cubic Y<sub>2</sub>O<sub>3</sub>, Cu on the Y site (Cu<sub>Y</sub>), charge -1, spin 1/2, on the Y site with 6 O at a mean 2.28 Å, about C1 symmetry, nucleus: Cu with 4 O at 1.96 to 2.13 Å, part of the defect and with the most spin / r2SCAN on HSE06 geometries / N↑ − N↓ in the atom's Voronoi cell: 0.650 electrons
zinc-blende GaP in F-43m, Cu on Ga's site, charge -1, spin 1/2, about C1 symmetry, nucleus: P with 1 Cu at 2.29 Å and 3 Ga at 2.33 to 2.36 Å, 2.29 Å from the atom with the most spin / HSE / N↑ − N↓ in the atom's Voronoi cell: 0.108 electrons / l = 0 projected spin population in the atom's PAW sphere: 0.006 electrons / p-orbital spin population in the atom's PAW sphere: 0.061 electrons
rutile SnO<sub>2</sub> in P4<sub>2</sub>/mnm, #136, Cd on the Sn site (Cd<sub>Sn</sub>), charge 0, spin 1, about D2h symmetry, nucleus: Sn with 6 O at 2.06 Å, 7.07 Å from the atom with the most spin, mean of 2 alike / PBEsol on HSE06 geometries / N↑ − N↓ in the atom's Voronoi cell: 0.002 electrons
polar orthorhombic HfO<sub>2</sub> in Pca2<sub>1</sub>, #29, pair made of Ti on the Hf site and F on the O site (Ti<sub>Hf</sub>–F<sub>O</sub>), charge -1, spin 1, on the O site with 3 Hf at a mean 2.10 Å, about C1 symmetry, nucleus: Hf with 7 O at 2.06 to 2.22 Å, 3.37 Å from the atom with the most spin / DD-PBE0 on HSE06 geometries (remark: the electron may be partly the host's own) / N↑ − N↓ in the atom's Voronoi cell: 0.009 electrons
rutile TiO<sub>2</sub>, Fe on the Ti site (Fe<sub>Ti</sub>), charge -1, spin 5/2, about D2h symmetry, nucleus: Fe with 6 O at 2.00 to 2.02 Å, part of the defect and with the most spin / HSE / N↑ − N↓ in the atom's Voronoi cell: 4.290 electrons / l = 0 projected spin population in the atom's PAW sphere: 0.013 electrons / p-orbital spin population in the atom's PAW sphere: 0.017 electrons / d-orbital spin population in the atom's PAW sphere: 4.226 electrons
monoclinic ZrO2 in P21/c, Cl on O's site next to interstitial F, charge -1, spin 1/2, on the O site with 3 Zr at a mean 2.09 Å, about C1 symmetry, nucleus: Zr with 7 O at 2.05 to 2.28 Å, 5.63 Å from the atom with the most spin / HSE / N↑ − N↓ in the atom's Voronoi cell: 0.003 electrons / l = 0 projected spin population in the atom's PAW sphere: 0.001 electrons / d-orbital spin population in the atom's PAW sphere: 0.002 electrons
diamond-cubic Ge in Fd-3m, P on Ge's site next to a vacancy of Ge, at the measured lattice, charge -2, spin 1/2, about Cs symmetry, nucleus: Ge with 4 Ge at 2.46 to 2.53 Å, 2.53 Å from the atom with the most spin, mean of 2 alike / DD-PBE0 on HSE06 geometries (remark: probably depends on the cell's size; sensitive to the k-mesh) / N↑ − N↓ in the atom's Voronoi cell: 0.060 electrons
Si, pair made of S at a substitutional site and Pt at a substitutional site (S<sub>Si</sub>–Pt<sub>Si</sub>), charge +1, spin 1/2, about C1 symmetry, nucleus: Pt with 3 Si at 2.33 to 2.35 Å and 1 S at 2.45 Å, part of the defect and with the most spin / HSE / N↑ − N↓ in the atom's Voronoi cell: 0.246 electrons / l = 0 projected spin population in the atom's PAW sphere: -0.001 electrons / p-orbital spin population in the atom's PAW sphere: 0.028 electrons / d-orbital spin population in the atom's PAW sphere: 0.072 electrons